First-principles data

compound; space group; case; measured; method; remark; result
BaAlBO3F2; P-62c; -1.5% (0001) biaxial strain; -; r²SCAN+D4; doubtful: the differences between the cells may be largely numerical noise or rounding; CBM effective mass 0.46 mₑ
Al; I41/amd; -; Al (Fm-3m): density = 2.7 g/cm³ (cast); r2SCAN; -; "theoretical density 2.395 g cm⁻³; mean nearest-neighbour (NN) spacing 2.710 Å; unit-cell edge length a 5.248 Å; c-axis lattice parameter 2.718 Å; ⟨dNN⟩ (Al site, 6-fold coordination) 2.713 Å"